First-principles data

Task: estimate the DFT (r2SCAN) result for cubic Ni4ScCa (space group F-43m, No. 216).
Answer: interband ε2 (3 eV) 13 and interband ε2 (5 eV) 7.2

Q: What does DFT (r2SCAN) give for orthorhombic Pt5Sr2Ge4 (space group Fmmm, No. 69)?
A: The interband ε2 (3 eV) is 8.2 and the interband ε2 (5 eV) is 6.5.

Q: What does DFT (r2SCAN) give for orthorhombic Sn3Ni2Y2 (space group Cmcm, No. 63)?
A: The interband ε2 (0.5 eV) is 35, the interband ε2 (0.75 eV) is 30, the interband ε2 (1 eV) is 27, the interband ε2 (1.25 eV) is 24, the interband ε2 (1.5 eV) is 25 and the interband ε2 (2 eV) is 18.

Q: What does DFT (r2SCAN) give for orthorhombic GaTa (space group Cmcm, No. 63)?
A: The interband ε2 (3 eV) is 14 and the interband ε2 (5 eV) is 13.